Crystal; System; Theory; Remark; ⁶⁷Zn quadrupolar coupling constant C_Q [MHz]
InGaZnO4 quenched into the amorphous state at 3 K ps⁻¹; "Zn atom (bonded to 4 O; 3.65 Å from the defect) at an O vacancy holding one H (charge +1; as H on metal; the missing O was bonded to 2 Ga and 1 Zn; nearest metals Ga at 1.7 Å, Zn at 1.8 Å, Ga at 2.1 Å, Zn at 3.6 Å and In at 3.6 Å)"; HSE06 on r2SCAN geometries; "such values missed their lab check; a learned potential made the glass; includes a lasting rearrangement of the glass"; 28.2